Simulation summary

Calculations on interstitial F in a-InGaZnO$_4$ cooled at a rate of 270 K ps⁻¹ (fluoride site at q = -1, bond lengths F–In 2.09 and 2.35 Å, F–Zn 2.14 Å, E$_F$ at the CBM, referenced to ½F$_2$) with HSE06 (remark: a learned potential made the glass; not checked against measurements; one site in one model) yield a formation energy (charge -1) of -2.92 eV.

Calculations on the reaction HCN* → CN* + H* on Al/Co-terminated CoAl(110) with rev-vdW-DF2 yield a C-H distance in the transition state (breaking bond) of 1.41 Å, a magnitude of the transition state's imaginary frequency (rigid slab) of 549 cm-1, a net Bader charge on the adsorbate in the transition state of -1.04 e and a zero-point correction to the forward barrier of -0.15 eV.

With r2SCAN+rVV10//rev-vdW-DF2, we obtain for CH$_3$C(CH$_2$)CH$_3$ on Mo/N-terminated β-Mo$_2$N(001) (remark: the same calculation in rev-vdW-DF2 missed its lab check) an adsorption energy (negative if bound) of -1.68 eV and a formation energy (against CH4(g) and H2(g)) of 2.02 eV.

With RPBE ΔSCF on r2SCAN+rVV10 geometries, we obtain for an O atom (bonded to C and Si, and to Ru of the surface) of intact adsorbed SiMe3(OEt) on pristine ruthenium (0001) substrate (coverage 0.99 × 10¹⁴ cm⁻²) (remark: its lab check passed, but had no case like this; at best metastable, as a reacted form is lower) a core-level O 1s binding energy (from the Fermi level, calibrated to one measured line) of 532.34 eV.

Calculations on the band of the rock of CH3 bonded to C (2 modes per cell) at the reacting site after the step O-H* + Ru(EtCp)(dmpd) → O-Ru(EtCp)* + Hdmpd (dmpd = 2,4-dimethylpentadienyl) on (101)-oriented alpha-cristobalite SiO$_2$ with 4.9 Q3 Si-OH surface sites per nm² (1.6 nm² per periodic cell) with rev-vdW-DF2 (remark: such values missed their lab check in r2SCAN+rVV10; the product may have lower forms) yield a harmonic wavenumber (intensity-weighted mean) of 1048 cm-1.

With r2SCAN+rVV10//rev-vdW-DF2, we obtain for NO* on Ir(111) (slab cell with a surface area of 1.03 nm²) a mean adsorption energy per adsorbate (negative if bound) (15.5 per nm²) of -1.68 eV.

With r2SCAN, we obtain for Mg at the bcc Mo Σ11 (332)[1$\bar{1}$0] symmetric tilt boundary (solute replacing Mo at 2.5 Å from the GB plane, coverage of 1 atom per 0.93 nm²) (remark: this method missed its lab check) a segregation energy from a substitutional site in bulk Mo (negative if bound) of -0.31 eV.

With rev-vdW-DF2//r2SCAN+rVV10, we obtain for the etch step (*Ge)2SiF2 + F2(g) → (*Ge)SiF3 + *GeF (F2 breaking the Si-Ge back bond; once the site has reacted with 1 F2; Ge in place of three of the site's Si neighbours) on Si(100)-(2×1) surface with every surface dimer terminated by one F per atom (1.18 nm² slab cell) (remark: not checked against measurements; a ligand bridges two atoms, which the equation doesn't show) a reaction energy (from the separated reactants to the product) of -6.61 eV.

Calculations on a vacancy of Ta in amorphous Ni50Ta50 (mean over sites) with r2SCAN (remark: not checked against measurements; a learned potential made the glass; only 2 sites gave a value; sites were chosen for an easy hop of the host's atom) yield a barrier for a neighbouring Ta atom to hop in of 0.20 eV.

With scalar-relativistic r2SCAN, we obtain for a free pair of neutral vanadium and iodine atoms (lowest state found, E(AB) − E(A) − E(B)) (remark: not checked against measurements) an interaction energy (0.3 Å apart) of 7809.5 eV, an interaction energy (0.35 Å apart) of 5276.9 eV, an interaction energy (0.4 Å apart) of 3712.9 eV, an interaction energy (0.45 Å apart) of 2699.1 eV, an interaction energy (0.5 Å apart) of 1986.1 eV and an interaction energy (0.6 Å apart) of 1086.5 eV.

Calculations on the reaction Zn(acac)* + F* → Zn vacancy + ZnF(acac)(g) at a top Zn atom (originally bonded to 5 F) on (110) ZnF$_2$ surface (1.65 nm² slab cell) with rev-vdW-DF2//r2SCAN+rVV10 (remark: not checked against measurements) yield a desorption energy of the etch product of 2.96 eV.

With rev-vdW-DF2//r2SCAN+rVV10, we obtain for the reaction O-[C5H13O2Si]* + Hf(NEtMe)4 → O-Hf(NEtMe)3* + [C5H13O2Si]NEtMe* (Hf(NEtMe)4 = tetrakis(ethylmethylamido)hafnium) at a full inhibitor layer of trimethoxy(propyl)silane (bound by Si(nPr)(OMe)3 + H* → SiC5H13O2* + CH4O; 2.5 per nm²), less one molecule per cell, on amorphous HfO$_2$ surface bearing 6.7 OH groups per nm² (in-plane cell area 1.19 nm²) (remark: not checked against measurements; one patch of a glass that a learned potential made; other bonds change too) a reaction energy (from the separated reactants to the adsorbed products) of 0.01 eV.

Calculations on a vacancy of Si in HfSiO4 (I41/amd) (charge +1, spin 3/2, about Cs symmetry, nucleus: O with 1 Si at 1.78 Å and 2 Hf at 2.20 to 2.29 Å, 4.59 Å from the atom with the most spin, mean of 2 alike) with HSE06 (remark: this charge is never the stable one; a lower, rearranged state exists; the state is in doubt; the ground state is unsure) yield a principal ¹⁷O hyperfine value (smallest in size) of 5.40 MHz, a principal ¹⁷O hyperfine value (middle in size) of 5.97 MHz, a principal ¹⁷O hyperfine value (largest in size) of -70.1 MHz and a core-polarization part of the isotropic ¹⁷O hyperfine coupling of 21.5 MHz.

With r2SCAN-D4//ωB97X-D3(BJ), we obtain for the gas-phase dissociative ionization e⁻ + InMe2(O2CH) → InMe2 + O2CH⁺ (rearranged) + 2 e⁻ (remark: not checked against measurements) a thermochemical threshold energy at 0 K of 12.17 eV.

Calculations on the gas-phase reaction GeH3(CF3) → GeH3 + CF3 with a collision-limit estimate on r2SCAN-D4//PBE0-D3(BJ) (remark: not checked against measurements) yield a log10 of an upper bound on the high-pressure rate constant in s⁻¹ (200 °C) of -13.8, a log10 of an upper bound on the high-pressure rate constant in s⁻¹ (300 °C) of -8.2 and a log10 of an upper bound on the high-pressure rate constant in s⁻¹ (400 °C) of -4.3.

Calculations on wz-Al$_{0.75}$Sc$_{0.25}$N with a cation-site Ga concentration of 16.7% ((0001) film, equibiaxial strain +1%, one SQS realization, cell contents Al$_{28}$Sc$_{12}$Ga$_8$N$_{48}$) with r2SCAN+rVV10 (remark: this method missed its lab check) yield an electromechanical coupling kt² of 16.8 %.

Calculations on the reaction B-O + HF → B-F + H-O of one molecule with one B-O bond in borophosphosilicate glass with three B and two P to 14 Si (modelled as Si28B6P4O75) (at one 1.36 Å bond picked as typical, with the attacked B bonded to 3 O, and the leaving O to 1 B and 1 Si at an angle of 124° to the bond) with r2SCAN+rVV10 (remark: the glass is a bond-switching model; the attacked bond doesn't fully break) yield a zero-point correction to the transition-state energy (relative to the free gas and the empty glass) of -0.01 eV and a zero-point correction to the reaction energy (from the free gas and the empty glass) of 0.09 eV.

With PBEsol (partly with r2SCAN force constants) + T-matrix and Boltzmann transport, we obtain for B-site As in zinc blende boron nitride (charge state +2, free-carrier scattering neglected, defect concentration 1 × 10²⁰ cm⁻³) (remark: the same calculation in r2SCAN missed its lab check on dopants that give free carriers; the defect's scattering is probably a little low; from a small supercell, whose images affect the defect strongly) a mean phonon-defect scattering rate from the force-constant change alone (3 THz) of 0.034 ns⁻¹, a mean phonon-defect scattering rate from the force-constant change alone (4 THz) of 0.11 ns⁻¹, a mean phonon-defect scattering rate from the force-constant change alone (6 THz) of 0.68 ns⁻¹, a mean phonon-defect scattering rate from the force-constant change alone (8 THz) of 2.5 ns⁻¹, a mean phonon-defect scattering rate from the force-constant change alone (12 THz) of 20 ns⁻¹ and a mean phonon-defect scattering rate from the force-constant change alone (16 THz) of 63 ns⁻¹.

With r2SCAN, we obtain for Ru substituting for W at the (112)[1-10] symmetric tilt grain boundary in C11b WSi2 (most stable site, one solute atom per 0.82 nm²) a shortest Ru-Si distance from the solute of 2.45 Å, a shortest Ru-W distance from the solute of 3.07 Å, a Bader charge of the Ru solute of -0.71 e and a Voronoi volume of the Ru solute of 14.3 Å³.

Calculations on the reaction AsH3(g) → AsH2* + H* (dissociative adsorption; AsH2 goes to the In atom and H to the P atom) at two bonded surface atoms (bare In and bare P) on clean InP(110) surface (A$_{cell}$ = 1.47 nm²) with r2SCAN+rVV10 yield a length of the new As-In bond in the product of 2.62 Å and a length of the new H-P bond in the product of 1.42 Å.

With detailed balance with unit sticking on rev-vdW-DF2, we obtain for CH$_3$NCH$_2$ adsorbed on C54-TiSi$_2$(111) with Si termination (remark: this method missed its lab check on binding energies) a log10 of the desorption rate constant in s⁻¹ (200 °C) of 0.2, a log10 of the desorption rate constant in s⁻¹ (300 °C) of 3.3 and a log10 of the desorption rate constant in s⁻¹ (400 °C) of 5.5.

With r2SCAN+rVV10, we obtain for wurtzite-structure Zn$_{0.67}$Mg$_{0.33}$O with 4.17% cation-site occupancy by tin and 4.17% charge-compensating metal-site vacancies (cell and ions relaxed to zero stress, one Zn$_{28}$Mg$_{16}$Sn$_2$O$_{48}$ SQS cell, single ferroelectric domain) (remark: functionals disagree widely) a clamped-ion piezoelectric constant e33 of -0.34 C/m² and an internal-strain part of the piezoelectric constant e33 of 2.49 C/m².

Calculations on a free pair of neutral fluorine and argon atoms (spin-polarized (unrestricted), lowest state found) with scalar-relativistic ωB97M-V (remark: unlike r2SCAN's) yield a net number of unpaired spins (0.1 Å apart) of 3 and a net number of unpaired spins (0.2 Å apart) of 1.

Calculations on a regular Si-Si bond with added H near the interface of SiO2 on Si(001) (model 2) (1.9 Å into the Si from interface 1) with HISS (remark: one site in one model; not checked against measurements) yield a binding energy (positive if bound) relative to a free H atom (charge +1 before and after) of 3.66 eV, a binding energy (positive if bound) relative to a free H atom (Fermi level at the VBM of Si) of 2.33 eV, a binding energy (positive if bound) relative to a free H atom (Fermi level at mid-gap of Si) of 1.63 eV and a binding energy (positive if bound) relative to a free H atom (Fermi level at the CBM of Si) of 1.59 eV.

Calculations on [HfCl$_2$(OH)$_4$]²⁻ + H⁺ + Cl⁻ ⇌ [HfCl$_3$(OH)$_3$]²⁻ + H$_2$O in water with r2SCAN-D4/SMD//B3LYP-D4 with no outer waters and a literature proton hydration energy (remark: not checked against measurements, and ωB97M-V/SMD's mean absolute error on binding constants is 8.1 log units) yield a log10 of the equilibrium constant at 25 °C of 11.3.

Calculations on the reaction PhPO3H2 → C6H6O3P* + H* (by C-H scission; PhPO3H2 = phenylphosphonic acid) on clean (111) surface of copper (0.88 nm² supercell, gas pressure 10 Pa) with transition-state theory on optB88-vdW//r2SCAN+rVV10 (remark: r2SCAN+rVV10 missed its lab check on sticking probabilities; assumes that the H is carried off; with estimated vibrations) yield a log10 of the net rate per site in s⁻¹, ignoring competing reactions (150 °C) of -8.8, a log10 of the net rate per site in s⁻¹, ignoring competing reactions (250 °C) of -7.0, a log10 of the net rate per site in s⁻¹, ignoring competing reactions (350 °C) of -6.0 and a log10 of the net rate per site in s⁻¹, ignoring competing reactions (450 °C) of -5.3.

Calculations on MoF6 adsorbed on a full inhibitor layer of butylphosphonic acid (bound by BuPO3H2 + OH* → PC4H10O3* + H2O; 5.4 per nm²), less one molecule per cell, on amorphous Al2O3 with 7.2 OH per nm² (1.11 nm² cell) with transition-state theory on rev-vdW-DF2//r2SCAN+rVV10 (remark: not checked against measurements; one patch of a glass that a learned potential made; the reference layer relaxed to a lower form; the slab has a lower form; with estimated vibrations) yield a Arrhenius activation energy of molecular desorption (400 °C) of 0.50 eV, a log10 of the rate constant of molecular desorption in s⁻¹ (250 °C) of 10.5, a log10 of the rate constant of molecular desorption in s⁻¹ (400 °C) of 11.6 and a log10 of the rate constant of molecular desorption in s⁻¹ (550 °C) of 12.3.

Calculations on one N atom replacing one O atom in a-In$_2$O$_3$ with r2SCAN (remark: a learned potential made the glass; not checked against measurements, and a related check on crystals missed; the sites that gave a value needn't be typical) yield a standard deviation over sites of the reaction energy of filling the O vacancy (from ½N2, charge 0 when empty and -1 when filled, Fermi level at the conduction band minimum) of 0.36 eV and a standard deviation over sites of the reaction energy of filling the O vacancy (from ½N2, charge +2 when empty and -1 when filled, Fermi level at the conduction band minimum) of 0.72 eV.

With HSE06, we obtain for iron atom replacing hafnium in a free-standing 1T-HfS$_2$ monolayer a most stable charge with Fermi level in mid gap of -1 e, a highest stable charge of 1 e and a lowest stable charge of -2 e.

Calculations on the reaction Ni(CH3NC(CH3)NCH2)* → Ni* + CH3NC(CH3)NCH2* on Ni-terminated δ-Ni2Si(100) (axes b < a < c) with r2SCAN+rVV10//rev-vdW-DF2 (remark: the same calculation in rev-vdW-DF2 missed its lab check) yield an activation barrier from the adsorbed reactant of 0.42 eV.

With transition-state theory on RPBE//r2SCAN+rVV10, we obtain for the etch step (*N)2(*NH)SiF + CH2F2(g) → (*N)2SiF2 + *NH(CH2F) (CH2F2 breaking the Si-N back bond (to *NH)) on β-Si$_3$N$_4$(0001) with surface densities of 6.0 NH$_2$/nm² and 6.0 NH/nm² (1.50 nm² slab cell) (remark: r2SCAN+rVV10 missed its lab check on barriers) a log10 of the rate of crossing the barrier in s⁻¹ (from the gas at 1 Torr, per free site, 25 °C) of -79.5, a log10 of the rate of crossing the barrier in s⁻¹ (from the gas at 1 Torr, per free site, 250 °C) of -45.2 and a log10 of the rate of crossing the barrier in s⁻¹ (from the gas at 1 Torr, per free site, 600 °C) of -26.7.

Calculations on a free pair of neutral scandium and antimony atoms (lowest state found, E(AB) − E(A) − E(B)) with scalar-relativistic Hartree-Fock (remark: not checked against measurements) yield an interaction energy (2 Å apart) of 4.705 eV, an interaction energy (2.2 Å apart) of 2.138 eV and an interaction energy (2.4 Å apart) of 0.791 eV.